Within r²SCAN, MgBe2P2 in P-3m1 is found to have a density of 2.43 g/cm^3, a decomposition energy (negative if stable) of -81 meV atom⁻¹ and a cohesive energy per atom of 3.79 eV atom⁻¹. Er(OH)Se in R$\bar{3}$m was studied in r2SCAN+rVV10 (remark: 4f moments left out), where its magnetic moment equals 0.00 μ_B/atom. Within HSE06, Sr$_2$Hf$_2$S$_7$ in C2/m is found to have a theoretical smallest direct gap of 0.88 eV. Within r²SCAN, Ti$_3$MnRu$_2$O in Fd$\bar{3}$m is found to have a maximum on-site magnetic moment of 3.08 Bohr magnetons, a magnetisation μ$_{0M}$ of 0.00 T, a magnitude of the spin polarization at the Fermi level of 0.00 % and an energy advantage of parallel spin alignment over the best alternative arrangement of -95 meV per magnetic atom. Within r²SCAN, the (12$\bar{3}$0) surface plane of AlO(NO$_3$) in P6$_1$ is found to have a surface energy γ of 0.44 J/m^2. Within r²SCAN, In$_2$W$_2$O$_5$ in P2$_1$/c is found to have a density of 8.44 g/cm^3, a decomposition energy (negative if stable) of 27 meV atom⁻¹, a cohesive energy per atom of 5.60 eV atom⁻¹ and a DOS at the Fermi level of 0.19 per eV per atom. Within r²SCAN, Mn4AlSnGe in P4/nmm is found to have a maximum on-site magnetic moment of 3.93 Bohr magnetons, a magnetisation μ$_{0M}$ of 0.00 T, a magnitude of the spin polarization at the Fermi level of 0.00 % and an energy advantage of parallel spin alignment over the best alternative arrangement of -73 meV per magnetic atom. Ru$_2$P$_3$ in C2/m was studied in r2SCAN+rVV10, where its formation energy from the elements equals -0.55 eV atom⁻¹. La$_3$Rh$_2$Pt in P2$_1$/m (spin polarization neglected) was studied in r²SCAN, where its density equals 9.06 g/cm^3, its cohesive energy per atom equals 5.69 eV atom⁻¹ and its DOS at the Fermi level equals 0.462 per eV per atom. CaB$_2$TeO$_6$ in Cc was studied in r²SCAN, where its density equals 4.09 g/cm^3, its decomposition energy (negative if stable) equals 97 meV atom⁻¹ and its cohesive energy per atom equals 5.66 eV atom⁻¹. YMgZrN$_3$ in C2/m was studied in r²SCAN, where its magnetic moment equals 0.00 μ_B/atom. Hf$_2$TiN in Immm was studied in PBEsol+DMFT at 600 K with a fixed double counting, paramagnetic, where its paramagnetic DMFT band gap equals 0.0 eV, its DMFT quasiparticle mass enhancement m*/m$_b$ equals 1.09, its DMFT electronic specific heat coefficient per formula unit equals 5.3 mJ/(mol K²), its largest instantaneous local magnetic moment along one axis from DMFT equals 1.54 Bohr magnetons and its largest screened local moment along one axis from paramagnetic DMFT equals 0.11 Bohr magnetons. ZnMnSe$_2$ in Pmn2$_1$ was studied in HSE06, where its theoretical smallest direct gap equals 2.52 eV, its density equals 4.72 g/cm^3 and its decomposition energy (negative if stable) equals 10 meV atom⁻¹. In the lab, Zn0.5Mn0.5Se (alloy, wurtzite, P63mc) shows a density of 4.7869 g/cm³ (X-ray density, X-ray diffraction). Within r2SCANh, YCoHfN$_3$ in R3m is found to have a theoretical smallest direct gap of 1.54 eV and a density of 8.08 g/cm^3. The (10$\bar{1}$7) surface plane of La$_2$SnS in R$\bar{3}$m was studied in r2SCAN+rVV10, where its surface energy γ equals 0.90 J/m^2. The (010) surface plane of CdAlSbSe in Cc was studied in r2SCAN+rVV10, where its surface energy γ equals 0.54 J/m^2.